With PBE0@PBE, we obtain for neutral antisite In on the Ga sublattice in InGaAlP₃ [Imm2] (supercell of 30 atoms) a computed widest gap in the density of states around EF of 2.849 eV and a computed E_gap (HOMO-LUMO) of 2.849 eV.